Simulation summary

Q: What does GGA-PBEsol give for a 2D sheet of tin monoxide (SnO) (uniaxial Δa/a$_{0}$ = +4%, with a the shortest lattice vector)?
A: The electron affinity is 2.55 eV.

Task: estimate the r2SCAN+rVV10 result for a 2D sheet of Sn$_{3}$Ge$_{5}$S$_{3}$Se$_{5}$ (remark: doubtful).
Answer: electron affinity 3.94 eV

Task: estimate the HSE03 result for a 2D sheet of bismuth telluride (Bi$_{2}$Te$_{3}$).
Answer: electron affinity 4.32 eV

Task: estimate the PBE+D3(BJ) result for a 2D sheet of Sn$_{3}$Se$_{5}$S (biaxially strained in plane by +2%) (remark: doubtful).
Answer: electron affinity 5.38 eV

Task: estimate the r²SCAN result for a 2D sheet of GeBi$_{2}$Te$_{4}$ (biaxially strained in plane by +3%).
Answer: electron affinity 4.58 eV

Task: estimate the HSE06 result for a 2D sheet of MoSeTe (remark: doubtful).
Answer: electron affinity 3.97 eV

Q: What does HSE06@PBE give for a 2D sheet of gallium selenide (GaSe)?
A: The electron affinity is 3.36 eV.

Task: estimate the r²SCAN result for a 2D sheet of ordered MoS$_{1.5}$Se$_{0.5}$ (biaxially strained in plane by +1.2%) (remark: doubtful).
Answer: electron affinity 4.68 eV

Q: What does HSE06 give for a 2D sheet of tin disulfide (SnS$_{2}$)?
A: The electron affinity is 5.05 eV.

Task: estimate the r²SCAN result for a sheet of WSSe (-1% biaxial strain in its plane) (remark: doubtful).
Answer: electron affinity 4.00 eV

Task: estimate the GGA-PBE result for a 2D sheet of hafnium oxide (HfO$_{2}$).
Answer: electron affinity 2.98 eV

Q: What does revPBE give for a 2D sheet of tungsten disulfide (WS$_{2}$) (biaxially strained in plane by +0.75%)?
A: The electron affinity is 3.89 eV.

Task: estimate the GGA-PBEsol result for a sheet of MoSSe (-2% biaxial strain in its plane) (remark: doubtful).
Answer: electron affinity 3.59 eV

Q: What does GGA-PBE give for a 2D sheet of GeBi$_{2}$Se$_{2}$Te$_{2}$ (remark: doubtful)?
A: The electron affinity is 5.49 eV.

Q: What does GGA-PBE give for a sheet of BiSbS3?
A: The electron affinity is 5.28 eV.

Q: What does GGA-PBE give for a 2D sheet of CdCoBr$_{4}$ (biaxially strained in plane by -2%)?
A: The electron affinity is 5.67 eV.

Task: estimate the rev-vdW-DF2 result for a 2D sheet of GeSSe (remark: doubtful).
Answer: electron affinity 6.25 eV

Task: estimate the GGA-PBE result for a 2D sheet of HfTiS$_{2}$Se$_{2}$ (uniaxial Δa/a$_{0}$ = +2.4%, with a the shortest lattice vector).
Answer: electron affinity 5.37 eV

Q: What does PBE+SOC give for a 2D sheet of SnSb$_{2}$Te$_{4}$ (biaxially strained in plane by +1%)?
A: The electron affinity is 4.47 eV.

Q: What does GGA-PBE give for a 2D sheet of TiSnS$_{4}$?
A: The electron affinity is 6.33 eV.

Q: What does HSE06@PBE give for a 2D sheet of molybdenum diselenide (MoSe$_{2}$) (biaxially strained in plane by +0.5%)?
A: The electron affinity is 3.39 eV.

Q: What does r²SCAN give for a 2D sheet of boron nitride (BN) (biaxially strained in plane by +2%)?
A: The electron affinity is 0.85 eV.

Task: estimate the vdW-DF result for a sheet of HgCdCl4.
Answer: electron affinity 4.94 eV

Q: What does r²SCAN give for a 2D sheet of germanium telluride (GeTe)?
A: The electron affinity is 3.31 eV.

Task: estimate the GGA-PBE result for a two-dimensional (2D) nanosheet of GeBiSbTe4 (+3% uniaxial strain along a shortest lattice vector).
Answer: electron affinity 4.43 eV

Q: What does GGA-PBEsol give for a 2D sheet of GaInSb$_{2}$Te$_{6}$ (remark: doubtful)?
A: The electron affinity is 4.68 eV.

Q: What does GGA-PBE give for a 2D sheet of molybdenum disulfide (MoS$_{2}$) (in-plane uniaxial ε = -1.6%, ⊥ shortest lattice translation)?
A: The electron affinity is 4.20 eV.

Task: estimate the revTPSS result for a 2D sheet of ordered Sn$_{0.5}$Ge$_{0.5}$Se (biaxially strained in plane by +2%) (remark: doubtful).
Answer: electron affinity 3.63 eV

Task: estimate the r²SCAN result for a 2D sheet of ordered GeS$_{0.5}$Se$_{0.5}$.
Answer: electron affinity 3.09 eV

Q: What does GGA-PBEsol give for a 2D sheet of TiSSe (remark: doubtful)?
A: The electron affinity is 5.81 eV.

Q: What does rSCAN give for a 2D sheet of GaSbSe$_{2}$Te (biaxially strained in plane by +1.5%) (remark: doubtful)?
A: The electron affinity is 5.34 eV.

Task: estimate the HSE03 result for a 2D sheet of germanium selenide (GeSe).
Answer: electron affinity 3.21 eV